Simulation summary

Q: What does r2SCAN give for one impact of a neutral 75 eV Ar atom on Cl-terminated Si(100)-(2×1) (one Cl per dimer atom) (normal incidence, aimed 0.1 Å from the highest Si atom, on a line passing 0.75 Å from an Cl 1.9 Å above the top and 0.10 Å from an Si at the top, slab at 0 K) (remark: not checked against measurements; not converged with the k-mesh; a longer run might end differently; one trajectory, not a mean)?
A: The residual energy change ΔE (relaxed slab and departed species at rest minus unperturbed slab and free projectile) is 11.13 eV.